Computed values

GeSi2N4 (P21/m, No. 11) (+0.5% isotropic strain within the (010) plane) was studied in DFT-PBEsol, where its electron effective mass equals 0.43 mₑ. Within LAK, AgInClBr (Amm2, No. 38) is found to have an electron effective mass of 0.44 mₑ. Within DFT (LDA), HfSn2GeO8 (Cmm2) is found to have an electron effective mass of 0.29 mₑ. Within GFN1-xTB (tight binding), a sheet of WSSe (+3% uniaxial strain in its plane, at right angles to a shortest lattice vector) is found to have an electron effective mass of 0.42 mₑ. MgCd3Zn3Se7 (R3m, No. 160) was studied in LAK, where its electron effective mass equals 0.15 mₑ. Within DFT (LDA), Ta2Mo2O11 (R-3m, No. 166) (+2.25% axial strain in the [11-20] direction) is found to have an electron effective mass of 0.67 mₑ. Al2NP (P-6m2, No. 187) was studied in PBE+D3(BJ), where its electron effective mass equals 0.13 mₑ. Within DFT (r2SCAN), Hf2GeO6 (P-3m1) (remark: doubtful) is found to have an electron effective mass of 0.94 mₑ.